First-principles data

Crystal  Symmetry  Theory  Net magnetic moment [μB/atom]
Cs2AgYBr6  Fm-3m, cubic  r²SCAN+rVV10  0.00